Within DFT (r2SCAN), the Ag2CuAl2 (10-11) surface (R-3m, #166) (9.9 Å thick film) is found to have a work function of 4.12 eV. the LaNiGe3 (100) surface (I4mm, #107) (4.4 Å thick film) was studied in DFT (LDA) (remark: doubtful: it includes the strain energy of another functional's geometry), where its surface energy σ equals 1.15 J/m^2. The (100) surface of In4GaAs5 (I-4m2) (6.4 Å film) was studied in DFT (LDA), where its electron affinity (EA) equals 4.66 eV. the Cs2NbSeCl5 (100) surface (I4mm, #107) (14.6 Å thick film) was studied in PET-OMAD-S+D3(BJ) (machine-learned potential), where its surface energy σ equals 0.27 J/m^2. Within PET-OMat-S (machine-learned potential), LaCoNiP2 (I-4m2, #119) is found to have a formation energy of -0.98 eV atom⁻¹. Within SevenNet-l3i5 (machine-learned potential), the Cr4Ga (101) surface (I4/m, #87) (7.9 Å thick film) is found to have a surface energy σ of 3.20 J/m^2. A neutral Ba vacancy in Ba2AuIn4Ge3 (P-4m2) (30-atom cell, from the pure elements) was studied in DFT-PBEsol (remark: doubtful: it relaxed to a cell whose proportions differ from the given one's by over 8%), where its formation enthalpy equals 2.92 eV. Within DFT (r2SCAN), Pd_Cu (site 2 of 4) in Y3Cu8Ga (Cm, #8) (1 out of 24) is found to have a substitution energy of -1.16 eV.